Computed values

1. intermediate of the gas-phase ligand exchange Ni(CH2CHCH2)Cp + Al(N(CH3)2)3 → Ni(N(CH3)2)Cp + Al(CH2CHCH2)(N(CH3)2)2, singlet spin state, old bonds retained alongside the new: ωB97X-D3(BJ) length of the Ni–C bond that is cleaved in the reaction 2.09 angstrom, Mayer bond order (MBO) of the Ni–C bond cleaved during the reaction 1.01, length of the Al–N bond that is cleaved in the reaction 1.96 angstrom, Mayer bond order (MBO) of the Al–N bond cleaved during the reaction 0.58, Ni–N distance (bond formed in the reaction) 1.95 angstrom, Mayer bond order of the new Ni–N bond made by the reaction 0.61